amorphous InGaZnO4 of low density (5.24 g/cm³), random atom, defect-free / r2SCAN ΔSCF (remark: not checked against measurements; a learned potential made the glass) / Ga 2p ⟨ΔE_b⟩ over 16 sites (zero at the mean Ga binding energy of the film without defects) -0.04 eV / XPS binding-energy shift of Ga 2p from the gallium average in the defect-free film (lowest value among 16 sites) -0.52 eV / Ga 2p chemical shift with respect to the average Ga 2p binding energy in the defect-free film, highest of 16 sites 0.44 eV / 1σ of the Ga 2p CLS (N = 16 sites) 0.25 eV / Ga 2p BE shift vs. the defect-free film's Ga mean (average of the 13 sites with 4 O as bonded neighbors) -0.01 eV / Ga 2p BE shift vs. the defect-free film's Ga mean (average of the 3 sites with 5 O as bonded neighbors) -0.15 eV